DFT results

According to DFT (r2SCAN), perovskite potassium magnesium trifluoride (Pm-3m) (at a temperature of 300 K) has a cutoff frequency for 50% of the phonon heat transport of 134 cm^-1 and a cutoff frequency for 90% of the phonon heat transport of 323 cm^-1.